Calculated properties

[a mean-field microkinetic model on rev-vdW-DF2 (worse than guessing on published processes)] thermal atomic layer deposition of Mo on Mo(110) using Mo(CH2CHCH2)4, HI and H2, pulsed in that order, doses: 10 Pa for 2 s then 100 Pa for 10 s then 100 Pa for 10 s, with 5 s purges (remark: this model missed its lab check; the precursor already loosens a ligand as it lands; the model has no sink for the precursor's carbon, so any that stays limits growth; no growth of Mo, with solid C favoured; that may be false, as this functional puts deposition too far uphill): net Mo deposition per ALD cycle at 400 °C = 0.012 atoms/nm²